{"formula": "gaseous Ti(C5Me5)(C6H13N2)(Me)2 (C6H13N2 has SMILES CCN=C(C)[N-]CC)", "case": "from the crystal with space group P212121, 4 formula units per primitive cell, hypothetical packing copied from the Hf analogue", "xc": "r2SCAN on an unrelaxed geometry taken from a crystal", "energy of the S = 1 state relative to the S = 0 state [kJ/mol]": 200}
{"formula": "gaseous Mo(C5H4tBu)2Cl2", "case": "from the crystal with space group P21", "xc": "r2SCAN on an unrelaxed geometry taken from a crystal", "energy of the S = 1 state relative to the S = 0 state [kJ/mol]": 120}